First-principles data

With PBEsol ΔSCF on r2SCAN geometries, we obtain for a Cl atom occupying a N lattice site (Cl_N) in w-AlN (charge +2, atom: N with 5 Al at 1.93 to 2.28 Å, 4.7 Å from the defect) (remark: such values missed their lab check) a N 1s core-level binding energy shift from the defect-free crystal of 1.27 eV. Calculations on the initial uptake of HfCl4 with no inhibitor on hydrogen-terminated silicon (100) (2×1, one hydrogen per dimer atom) compared to amorphous SiO2 with 4.1 OH groups per square nanometer (precursor at 10 Pa) with transition-state theory on rev-vdW-DF2//r2SCAN+rVV10 (no better than guessing on published processes) (remark: this method missed its lab check on sticking probabilities; first steps on ideal surfaces, not a film's selectivity; one patch of a glass that a learned potential made; the limits are for a further step that takes 1 s or no time; the slab has a lower form; this approach missed its lab check on selectivity) yield a lower bound on log10 of the ratio of the uptake rate on H-terminated Si to that on SiO2 at 150 °C of -19.7, a lower bound on log10 of the ratio of the uptake rate on H-terminated Si to that on SiO2 at 250 °C of -16.4, a lower bound on log10 of the ratio of the uptake rate on H-terminated Si to that on SiO2 at 350 °C of -13.8, an upper bound on log₁₀[r_uptake(H-terminated Si)/r_uptake(SiO2)] at T = 150 °C of -13.4, an upper bound on log₁₀[r_uptake(H-terminated Si)/r_uptake(SiO2)] at T = 250 °C of -11.3 and an upper bound on log₁₀[r_uptake(H-terminated Si)/r_uptake(SiO2)] at T = 350 °C of -9.5.